First-principles data

Compound; Symmetry; Method; Width of the energy range where the principal components of Re ε differ in sign [eV]; Interband ε_2 averaged over 800–2500 nm
Ca2Pd3Al5 intermetallic; Ibam; r²SCAN; 0.00; 42
Ca3Zn4Ga2; C2/m; r²SCAN; 0.00; 41
Sr3Ge5 (strontium germanide); P-62m; r²SCAN; 0.00; 12
Ni4PdAlAs (nickel palladium aluminum arsenide); P4/mmm; r²SCAN; 0.00; 49
LaNi3Zn2 intermetallic; P6/mmm; r²SCAN; 0.00; 44
Rh5Al; Cmmm; r²SCAN; 0.00; 87
Sr2PdCuSb2; P-6m2; r²SCAN+rVV10; 0.45; 7.4
PdRh2Se4 (palladium rhodium selenide); C2/m; r²SCAN; 0.00; 28
La2Au4Ga3Sb (lanthanum gold gallium antimonide); P-4m2; r²SCAN; 0.00; 31
Hf2TaRh intermetallic; P4/mmm; r²SCAN; 0.00; 48
Y3HfRh4 intermetallic; P4/mmm; r²SCAN; 0.00; 30
CaPt4B; P6/mmm; r²SCAN; 0.00; 38
CaRhSi2 (calcium rhodium silicide); Cmcm; r²SCAN; 0.00; 22
MgCuAl4 intermetallic; Cmcm; r²SCAN; 0.00; 69
AgInGa6 intermetallic; Pmm2; r²SCAN; 0.00; 71
Ca2Zn2Ga intermetallic; Immm; r²SCAN; 0.00; 31